DFT results

Crystal	Symmetry	Case	observed	Theory	Remark	CBM effective mass [m_e]
LiNaS$_2$	P3m1, #156	P3m1 site ordering, fraction of unlike pairs = 75%	-	PBE+D4	-	0.42
Na$_2$K$_2$H$_4$SeS$_3$	Cm, #8	under +2.25% shear between [100] and [010]	-	DFT-PBE	-	0.36
LuTaO4	Pmn21	-	-	DFT (LDA)	-	0.98
orthorhombic MgSiN$_2$	-	under biaxial strain of +1.6% in the (001) plane	-	DFT-PBE	-	0.34
Nb$_2$Pb$_4$O$_9$	P-3m1, #164	-	-	DFT-r2SCAN	doubtful: the result may have an error that comes from the set-up or the analysis	0.54
WMo3S4Se4	Pm	+1% biaxial strain in the (001) plane	-	rev-vdW-DF2	-	0.68
thenardite-type Ag$_2$SO$_4$	-	-	-	DFT (LDA)	-	0.46
Sn$_4$Se$_5$S$_3$	Cm, #8	ε_[100] = -0.5%, uniaxial	-	PBE+D3	-	0.32
ZnPbSSe	R3m, #160	-	-	BLYP	doubtful	0.31
Cd$_2$RbKF$_6$	Fm-3m, #225	-	-	DFT-PBEsol	-	0.43
Ti$_3$HfO$_8$	Cmmm, #65	ε_[100] = -1%, uniaxial	-	GFN1-xTB (tight binding)	doubtful	1.38
matlockite (PbFCl)	-	at p = 2 GPa	-	DFT-PBE	-	0.42
B6O	R-3m	-	-	DFT-PBEsol	-	0.33
TiMg$_2$GeO$_6$	R3, #146	under biaxial strain of +3.6% in the (0001) plane	-	DFT-PBE	-	1.29
anatase TiO$_2$	-	-	electron mass 1 m_e (anatase, single crystal)	mBJ	-	0.84
GaSBr	-	freestanding sheet	-	PW91	-	0.76
GaScCu$_2$O$_4$	P-3m1, #164	-	-	DFT (LDA)	-	0.47
VNbZnCdO$_7$	P1, #1	-	-	DFT-PBEsol	-	1.77
ZrHfPbBaO$_6$	I-4, #82	-	-	DFT-r2SCAN	doubtful	0.46
Zn$_3$MgO$_4$	Amm2, #38	under biaxial strain of -3.6% in the (010) plane	-	PBE+D3(BJ)	-	0.24
LiSbS$_2$	P3m1, #156	-	-	r²SCAN+D3(BJ)	-	0.89
cubic perovskite SnPbO$_3$	Pm-3m, #221	-	-	vdW-DF-C09	-	0.20
HfGeSi$_2$O$_8$	Cmm2, #35	-	-	DFT-PBEsol	-	0.43
SnLiCsN$_2$	P-4m2, #115	under biaxial strain of -0.5% in the (001) plane	-	DFT-PBEsol	-	0.21
CdHfO3	C2/m	-	-	DFT-PBE	-	0.40
GeSi$_5$N$_8$	Pm, #6	under biaxial strain of +1.5% in the (001) plane	-	revPBE	-	0.52
BaHfSi3O9	P-6c2, No. 188	(0001) in-plane biaxial strain of -0.8%	-	BLYP	-	0.61
SnHfO$_4$	Pmma, #51	-	-	DFT (LDA)	-	0.78
SnZrPb$_2$O$_6$	I4mm, #107	-	-	vdW-DF-cx	-	0.32
Na2S	Pnma	-	-	DFT-PBEsol	-	0.25
La$_2$MgSiO$_6$	P4/mmm, #123	-	-	DFT-r2SCAN	-	0.57
α-AgSbS$_2$	C2/c, #15	-	-	DFT-r2SCAN	-	0.60